DFT results

DFT-r2SCAN predicts that Ce-doped ZrO$_2$ in the polar Pca2₁ phase, 12.5% of cation sites, with the dopants aggregated on neighbouring sites (lowest unconstrained ferroelectric switching pathway identified for 32 f.u., Zr$_{28}$Ce$_4$O$_{64}$ supercell, zero external stress) (remark: not checked against measurements) has a polarization switching barrier of 21.2 meV per formula unit. DFT-r2SCAN gives S-for-Mo substitution at the (211) twin boundary in C11b MoSi$_2$ (ground-state solute position, one solute per 0.85 nm² of boundary) a distance between the sulfur solute and its closest silicon neighbor of 2.21 Å, a distance between the sulfur solute and its closest molybdenum neighbor of 2.49 Å, a QTAIM charge of the S solute of -1.30 e and a site volume of the S solute from Voronoi tessellation of 15.9 Å^3. r2SCAN+rVV10 gives one HCl molecule on free-standing monolayer h-BN with a ten-atom hole (two fused rings) whose 8 rim atoms each carry one H (the relaxed defect's two sides differ, and one is called the upper, in its physisorption well on the way out below) a height of its centre of mass above the sheet's mid-plane of -1.85 Å, a lateral offset d$_∥$ of the centre of mass relative to the defect centre of 0.19 Å, an angle between the line from the molecule's Cl to its H and the normal that points away from the sheet of 141 degrees, a net Bader charge on the molecule of -0.02 e, a shortest distance from the molecule's H to the sheet's H of 1.83 Å and a shortest H(molecule)–B(sheet) distance of 2.55 Å. DFT-HSE06 predicts that ZrO$_2$ with the monoclinic P21/c structure and 18.8% cationic substitution by Sn (relaxed lattice parameters and positions (zero stress), one Zr$_{26}$Sn$_6$O$_{64}$ SQS, no configurational averaging) (remark: not checked against measurements) has a computed energy band gap (counting any defect levels) of 5.13 eV. rev-vdW-DF2 predicts that the reaction CO2* → CO* + O* on Al-terminated RuAl(100) (remark: not checked against measurements) has a reaction energy with each species adsorbed separately of 0.47 eV. r2SCAN-D4//ωB97X-D3(BJ) gives the gas-phase dissociative electron attachment e⁻ + Hdmamp → CH3C(CH2)(CH3)OH + NMe2⁻ (parent molecule: 1-dimethylamino-2-methyl-2-propanol) (remark: not checked against measurements) a 0 K thermochemical threshold energy of 2.55 eV. PBEsol on HSE06 geometries gives Ta on Hf's site in monoclinic HfO2 (P21/c) (charge -1, spin 1, about C1 symmetry, nucleus: Ta with 7 O at 2.10 to 2.26 Å, part of the defect and with the most spin) (remark: transition-metal guests' couplings missed their lab check; the orbital term is left out, and may be large; the isotropic part lacks core polarization) a dipolar hyperfine coupling constant of ¹⁸¹Ta (T in A∥ = a$_{iso}$ + 2T) of 18.2 MHz. PBE0-D3(BJ)//ωB97X-D3(BJ) gives the gas-phase bond fission of HSCH$_2$CH$_2$SH yielding HSCH$_2$CH$_2$S + H (parent molecule: 1,2-ethanedithiol) (remark: not checked against measurements) a dissociation energy at 0 K of 3.56 eV. HSE06 ΔSCF on r2SCAN geometries predicts that an In atom (with a share of the trapped electrons; neighbours O at 2.15, 2.17, 2.18 and 2.52 Å; nearest metal In at 2.77 Å; 2.07 Å from the defect) at an O vacancy holding one H (charge -1; as H on metal; the missing O was bonded to 2 In and 1 Ga; nearest metals In at 1.4 Å, In at 2.1 Å, Ga at 2.7 Å, Ga at 3.2 Å and Zn at 3.2 Å) in amorphous InGaZnO4 of low density (5.53 g/cm³) (remark: not checked against measurements; a learned potential made the glass; it may ionize in a larger cell; metals trap two of the electrons, and in HSE06 such forms are almost never as stable as charge +1; without the cell's charged background, about 0.2 eV higher per unit of positive charge) has an In 3d XPS binding energy shift vs. the mean over In atoms in the defect-free film of -0.58 eV. PBE0-D3(BJ)//ωB97X-D3(BJ) gives the gas-phase reaction Hf(CH3)2Cp2 + C6H5OH → Hf(OC6H5)(CH3)2Cp + CpH (second reactant: a molecular model of a phenolic hydroxyl; surface modeled: an oxidised carbon mask, or a resist) (remark: not checked against measurements) an enthalpy of reaction at 298 K of 7.6 kJ mol⁻¹. r2SCAN+rVV10 predicts that 1,3-dimethylimidazol-2-ylidene adsorbed on bare Cu2O(111) (non-dissociative adsorption, θ = 0.81 nm⁻²) (remark: at best metastable, as a reacted form is lower in r2SCAN+rVV10) has a distortion energy of the surface on adsorption of 0.69 eV, an adsorbate contribution to the deformation energy of 0.12 eV, an interaction term of the adsorption energy, with adsorbate and surface in their deformed geometries of -3.51 eV and an E$_c$^nl contribution to E$_{ads}$ of -0.43 eV. RPBE on rescaled rev-vdW-DF2 geometries predicts that Sb-doped ferromagnetic Co(0001) (one Co site substituted, 1.9 Å below the surface) (remark: the same calculation in rev-vdW-DF2 missed its lab check on pure metals) has an energy to replace one cobalt atom with antimony, referred to gaseous SbH$_3$ less 3/2 H$_2$ and to ferromagnetic solid cobalt of 0.02 eV and an energy of the impurity at this site relative to the same kind of site 4.0 Å deep (negative means more stable here) of 0.25 eV. HSE06 ΔSCF on r2SCAN geometries gives an O atom (neighbours In at 2.02 Å (which has 5 O), In at 2.19 Å (6 O), In at 2.20 Å (7 O); 2.93 Å from the defect) at an O vacancy (charge +2; the missing O was bonded to 1 In and 3 Zn; nearest metals Zn at 1.8 Å, Zn at 2.4 Å, Zn at 2.5 Å, Zn at 2.9 Å and In at 3.2 Å) in amorphous In-Ga-Zn oxide (In:Ga:Zn = 5:1:6) (remark: not checked against measurements; a learned potential made the glass; without the cell's charged background, about 0.2 eV higher per unit of positive charge) an O 1s XPS binding energy shift vs. the mean over O atoms in the defect-free film of -0.91 eV. PBE0-D3(BJ)//ωB97X-D3(BJ) gives the gas-phase dissociation SiH2(NCMe) → SiH2 + MeCN (NCMe: acetonitrile) (remark: not checked against measurements) a dissociation energy at 0 K of 1.08 eV. PBEsol (partly with r2SCAN force constants) + T-matrix and Boltzmann transport gives Rh at a substitutional site (Rh$_{\mathrm{Ge}}$) in α-germanium (defect charge -1, carrier-phonon scattering not included) (remark: the same calculation in r2SCAN missed its lab check on dopants that give free carriers; rough, as its electronic state depends on the k-points; the host's gap nearly or wholly closes in this functional; the force constants are rough; sensitive to a small gap between the defect's levels) a κ$_{ph}$ (T = 300 K, n$_{def}$ = 1 × 10¹⁷ cm⁻³) of 49.2 W/m-K, a lattice thermal conductivity (LTC) with 1 × 10^18 defects/cm^3 at T = 300 K of 45.6 W/m-K, a 300 K lattice thermal conductivity at a defect density of 1E19 cm-3 of 34.9 W/m-K, a κ$_{latt}$(300 K) at a defect concentration of 1×10²⁰ cm⁻³ of 17.4 W/m-K and a phononic thermal conductivity at 300 K with 1 × 10²¹ defects per cubic centimetre of 5.06 W/m-K. RPBE//rev-vdW-DF2 gives the reaction Ru(Cp)* → Ru* + (Cp)* on Ru(10-15) a forward barrier E$_a$,fwd, referenced to the adsorbed reactant of 1.31 eV. r2SCAN on r2SCAN+rVV10 geometries predicts that Nb-doped 2H-WSe$_2$ (P63/mmc) with 4.17% of W sites substituted (6.7×10²⁰ cm⁻³) (layered bulk crystal, periodic neutral dopants, pristine r2SCAN+rVV10 cell, no SOC) (remark: not checked against measurements) has a number of valence-band holes per acceptor of 1. dielectric-dependent range-separated hybrid r2SCAN predicts that free-standing InSe monolayer with C at the Se site (remark: a charge is only barely stable) has a q at E$_F$ = E$_{VBM}$ + E$_g$/2 of 0.00 e, a most positive stable charge state of 2 e and a lowest thermodynamically stable charge state of -1 e. TASK on r2SCAN geometries predicts that the IDB* inversion domain boundary on (10$\bar{1}$0) in beryllium oxide (BeO) (P6$_3$mc) (normal strain of −3% across the plane (negative = compressive), σ$_⊥$ held at the resulting value and its work included, one per 30 Å in a periodic cell) (remark: not checked against measurements; a shift away from the gap comes only from the repetition) has a computed bandgap narrowing of -0.009 eV, a ΔE$_{VBM}$ (E$_{VBM}$ minus that of the perfect crystal) of -0.008 eV and a ΔE$_c$ relative to the perfect crystal (positive = higher in energy) of 0.001 eV. ωB97X-D3(BJ) gives the reactant complex of the gas-phase ligand exchange RhCl(CO)2 + AlH(CH3)2 → RhH(CO)2 + Al(CH3)2Cl (singlet) an entropy relative to the separated reactants at 298 K and 1 bar of -188.9 J/(mol K), a rhodium–aluminum interatomic distance for the additional bond joining the reactants of 2.61 Å, an order of the additional rhodium-aluminum bond between the two reacting species from Mayer analysis of 0.26, a rhodium–carbon interatomic distance for the additional bond joining the reactants of 2.20 Å, an order of the additional rhodium-carbon bond between the two reacting species from Mayer analysis of 0.53 and a q$_{Hirshfeld}$ (first reactant fragment) of 0.10 e. DFT-r2SCAN gives Ag on Si's site in α-Si3N4 (P31c) (on the 6c site with 4 N neighbours at a mean 1.74 Å) (remark: this charge state isn't settled) a nearest-neighbour Ag–N distance, charge state +1 of 1.96 Å, an off-center displacement of Ag (charge state +1) of 0.25 Å, a nearest-neighbour Ag–N distance, charge state 0 of 1.99 Å, an off-center displacement of Ag (charge state 0) of 0.29 Å, a nearest-neighbour Ag–N distance, charge state -1 of 1.99 Å and an off-center displacement of Ag (charge state -1) of 0.22 Å. DFT-r2SCAN gives an In atom (with a share of the trapped electrons; neighbours O at 2.12, 2.13, 2.27, 2.48 and 2.52 Å; nearest metal In at 2.98 Å; 3.8 Å from the defect) at interstitial H (charge -1; as a hydroxyl; nearest metals In at 2.6 Å, In at 2.8 Å, In at 2.8 Å, In at 2.9 Å and Ga at 3.0 Å) in a-In-Ga-O (cation ratio In:Ga = 3:1) (remark: such values missed their lab check, which had only other elements; a learned potential made the glass; the structure isn't a minimum in HSE06; it may ionize in a larger cell; metals trap two of the electrons, and in HSE06 such forms are almost never as stable as charge +1; includes a lasting rearrangement of the glass; the sign means little, as η is near 1) a ¹¹⁵In quadrupole coupling C_Q (eQV_zz/h) of 224 MHz and a quadrupole asymmetry parameter η of 0.97. r2SCAN+rVV10 gives one H2 molecule in amorphous Si:H at 10 at.% H concentration (cell composition H$_{12}$Si$_{108}$) (solute at rest in its lowest-energy site in one amorphous cell, centred 2.51 Å from the nearest atom of the solute-free host, minimum solute–host separation r(H–H) = 2.24 Å) (remark: a learned potential made the glass; bonds of the glass change) a highest harmonic vibrational wavenumber of the guest in the rigid glass of 4270 cm-1, a 2nd largest harmonic wavenumber of the guest species with the host immobilized of 290 cm-1, a rigid-host harmonic frequency ω of guest mode 3 (in descending order of frequency) of 250 cm-1, a harmonic vibrational frequency of the guest's 4th highest mode with the glass atoms frozen of 220 cm-1, a harmonic vibrational frequency of the guest's 5th highest mode with the glass atoms frozen of 210 cm-1 and a harmonic vibrational frequency of the guest's 6th highest mode with the glass atoms frozen of 140 cm-1. TASK on r2SCAN geometries gives 4H-SiC (P63mc) with P on 2.08% of the C sites (1.0×10²¹ cm⁻³) (periodic array of neutral dopants, site beside 4 Si (hexagonal), at the undoped r2SCAN lattice, site symmetry 3m, no spin-orbit coupling) (remark: the same calculation in HSE06 missed its lab check; another form is close in energy, and other methods may prefer it) a computed E$_g$(doped) − E$_g$(undoped), taken between host-like band edges of -0.114 eV.